At the WC level, the (11-20) surface of delta-WN [P-6m2] (14.4 Å film) shows a work function of 4.57 eV. In experiments on WN (phase not stated), the work function is 5 eV (capacitor top electrode material).

At the GGA-PBEsol level, the (11-20) surface of Si2CGe [R3m] (6.7 Å film) shows a work function of 4.54 eV.

At the GGA-PBEsol level, Br-site S in a sheet of CuCa2O2Br2 (1 of 8 replaced) shows a work function of 5.75 eV.

At the GGA-PBE level, a nanosheet of InAsS4 [P2/m, monoclinic] (2-layer slab) shows a work function of 5.99 eV.

According to GGA-PBEsol, a (100)-oriented film of ordered Ta0.8Nb0.2C (around 9 Å thick, {211} surface in the parent cubic setting, substitutional W on the outermost Ta sites) has a work function of 4.49 eV.

At the GGA-PBEsol level, NiPdCo2 (110) [Pmmm, orthorhombic] (film thickness 8.3 Å) shows a work function of 5.11 eV.

According to optB86b-vdW, TaTiGe2Si2 (100) [C2, monoclinic] (film thickness 8.6 Å) has a work function of 4.51 eV.

According to GGA-PBE, a (10-10)-oriented film of Fe2Cr (around 10 Å thick, {211} surface in the parent cubic setting, substitutional Mn on the outermost Fe sites) (remark: doubtful) has a work function of 3.79 eV.

According to WC, Hf4CN2 (100) [I4/mmm, tetragonal] (film thickness 11.2 Å) has a work function of 2.62 eV.

At the r2SCAN meta-GGA level, Al2NiCo (001) [P21, monoclinic] (film thickness 4.6 Å) shows a work function of 4.69 eV.

According to rVV10, rock-salt zirconium monocarbide (001) (film thickness 4.7 Å) (remark: doubtful) has a work function of 3.20 eV. In experiments on ZrC (Fm-3m), the work function is 3.8 eV.

According to GGA-PBE, a (111)-oriented film of nickel disilicide (NiSi2) (thickness ~9 Å, Mo replacing the outermost Si atoms) has a work function of 4.00 eV.

At the GGA-PBEsol level, the (100) surface of Ca4AsSbO [I4mm] (11.4 Å film) shows a work function of 3.11 eV.

According to GGA-PBEsol, CsCl-type iron rhodium (110) (film thickness 4.2 Å) has a work function of 4.85 eV.

According to GGA-PBE, the (001) surface plane of dicalcium stannide (Ca2Sn) [Pnma, orthorhombic] (film thickness 19.2 Å) has a work function of 3.22 eV.

According to GGA-PBE, a (10-10) film of NiZnSn2 (about 7 Å thick, with In for the outermost Sn) has a work function of 3.82 eV.

At the GGA-PBE level, NbTa5C6 (010) [C2/m, monoclinic] (film thickness 4.8 Å) shows a work function of 4.19 eV.

According to GGA-PBEsol, the (001) surface of Li2Pt3B [P4332] (10.1 Å film) has a work function of 4.39 eV.

At the DFT-LDA level, Ni2CoSi6 (100) [Immm, orthorhombic] (film thickness 5.7 Å) shows a work function of 5.02 eV.

According to r2SCAN meta-GGA, TiGe (0001) [P63/mmc, hexagonal] (film thickness 12.7 Å) has a work function of 4.58 eV.

At the GGA-PBEsol level, CuNi2Co2 (10-11) [R-3m, rhombohedral] (film thickness 6.4 Å) shows a work function of 4.71 eV.

At the r2SCAN meta-GGA level, NiPdGeSi (010) [Pmn21, orthorhombic] (film thickness 11.5 Å) shows a work function of 4.85 eV.

At the GGA-PBEsol level, a (100)-oriented film of WNbGe2Si2 (ca. 12 Å thick, in the ordered crystal's own setting, outermost Ge sites occupied by Hf) shows a work function of 3.27 eV.

According to GGA-PBEsol, the (11-20) surface plane of lithium osmate (LiOsO3) [R-3c, rhombohedral] (film thickness 5.1 Å) has a work function of 5.08 eV.

At the AM05 level, α-VSr2O4 (001) [I4/mmm, tetragonal] (film thickness 6.3 Å) shows a work function of 1.18 eV.

At the GGA-PBEsol level, C16 NiZr2 (101) [I4/mcm, tetragonal] (film thickness 8.0 Å) shows a work function of 3.59 eV.

At the GGA-PBE level, a neutral missing Hf atom in a sheet of hafnium ditelluride (HfTe2) (36-site supercell) shows a work function of 5.07 eV.

According to GGA-PBEsol, Cu2BaPAs (100) [I4mm, tetragonal] (film thickness 8.2 Å) has a work function of 4.10 eV.

At the GGA-PBEsol level, ordered PbSe0.5Te0.5 (11-20) [R-3m, rhombohedral] (film thickness 6.7 Å) shows a work function of 4.40 eV.

At the r2SCAN meta-GGA level, ordered Co2Hf0.5Zr0.5Si2 (010) [C2/m, monoclinic] (film thickness 5.5 Å) shows a work function of 4.54 eV.

According to AM05, the (001) surface of MnP-type NiSi [Pnma] (5.5 Å film) has a work function of 4.14 eV. In experiments on NiSi (Pnma), the work function is 4.82 eV.

According to GGA-PBEsol, the (100) surface of Pd2GeSi [Pmn21] (3.5 Å film) has a work function of 4.75 eV.